First-principles data

monoclinic ZrO2 (space group P21/c), N on O's site next to N on O's site, charge +1, spin 1/2, on the O site with 3 Zr at a mean 2.09 Å and the O site with 3 Zr at a mean 2.09 Å, about C1 symmetry, nucleus: Zr with 6 O at 2.06 to 2.29 Å and 1 N at 2.21 Å, 2.21 Å from the atom with the most spin by PBEsol on HSE06 geometries (remark: the isotropic part is numerically unsure by about 3 MHz; the isotropic part lacks core polarization) → ⁹¹Zr Fermi contact term A$_{iso}$ 3.47 MHz